TaPd$_{9}$InGa [I4/mmm] was studied in HSE06 (remark: doubtful: it includes the strain energy of another functional's geometry), where its energy of mixing from TaPd9Ga2 and TaPd9In2 in the I4/mmm structure equals 3.399 meV/atom.

Within HSE06, Ta$_{2}$Pd$_{18}$InGa$_{3}$ [I4/mmm] (remark: doubtful: it includes the strain energy of another functional's geometry) is found to have an energy of mixing from TaPd9Ga2 and TaPd9In2 in the I4/mmm structure of 3.051 meV/atom.